| Crystal | Symmetry | System | Theory | Calculated band-gap energy [eV] |
|---|---|---|---|---|
| antiperovskite Ca3SnO | Pm-3m | +1.5% biaxial strain in the (111) plane | hybrid DFT (HSE06) | 0.42 |